{"formula": "monoclinic SnC2O4", "sg": "C2/c", "case": "(001) plane strained biaxially by -1%", "xc": "r²SCAN+rVV10", "remark": "doubtful", "hole mass (harmonic mean over directions) [m_e]": 1.505}
{"formula": "AgAuAl2O4", "sg": "C2", "xc": "MGGAC", "hole mass (harmonic mean over directions) [m_e]": 2.165}
{"formula": "orthorhombic TiGeSeTe3", "sg": "Cmc21", "xc": "r²SCAN+D3(BJ)", "hole mass (harmonic mean over directions) [m_e]": 0.590}
{"formula": "monoclinic S", "sg": "C2/c", "case": "[010], [001] shear strain component = +1.5%", "xc": "r²SCAN+D3(BJ)", "hole mass (harmonic mean over directions) [m_e]": 0.464, "energy relative to the unstrained cell [meV/atom]": 0.206, "shear stress [GPa]": 0.176}
{"formula": "trigonal SrNiSO6", "sg": "P312", "case": "(0001) plane strained biaxially by -0.5%", "xc": "GGA-PBEsol", "hole mass (harmonic mean over directions) [m_e]": 2.480, "energy relative to the unstrained cell [meV/atom]": 0.684, "mean in-plane stress, positive in tension [GPa]": -1.617}
{"formula": "rhombohedral ordered In0.25Sc0.75N", "sg": "R3m", "case": "(0001) plane strained biaxially by +1.2%", "xc": "GGA-PBEsol", "hole mass (harmonic mean over directions) [m_e]": 0.631, "energy relative to the unstrained cell [meV/atom]": 3.221, "mean in-plane stress, positive in tension [GPa]": 3.062}
{"formula": "MgLa2GeO6", "sg": "R-3", "case": "-1% biaxial strain in the (0001) plane", "xc": "TASK", "remark": "doubtful", "hole mass (harmonic mean over directions) [m_e]": 1.740}
{"formula": "hexagonal AsF3", "sg": "P63/mmc", "xc": "GGA-PBEsol", "hole mass (harmonic mean over directions) [m_e]": 1.464, "median energy of the optical transitions [eV]": 6.258}
{"formula": "Zn2OCl2", "sg": "Fddd", "case": "+0.5% uniaxial strain along [001]", "xc": "LDA", "hole mass (harmonic mean over directions) [m_e]": 1.481}
{"formula": "rhombohedral Sn2GeSe6", "sg": "R-3", "xc": "r²SCAN+rVV10", "hole mass (harmonic mean over directions) [m_e]": 0.399}
{"formula": "cubic Xe", "sg": "Im-3m", "xc": "HSE06+D3", "remark": "doubtful", "hole mass (harmonic mean over directions) [m_e]": 2.028}
{"formula": "orthorhombic GaY2N3", "sg": "Amm2", "xc": "GGA-PBEsol", "remark": "doubtful: the gap is so narrow that the bands may be inverted", "hole mass (harmonic mean over directions) [m_e]": 0.213}